DFT results

Compound; Space group; System; Theory; Surface energy [J/m²]
silver aluminum sulfide Ag3Al5S9; Cc; (101) facet; r2SCAN+rVV10; 0.70